At the DFT (PBEsol) level, orthorhombic Ti₂NbVSi₄ (#47) (-4.5% biaxial strain in the (010) plane) shows a cell volume per atom of 13.4 Å³ per atom.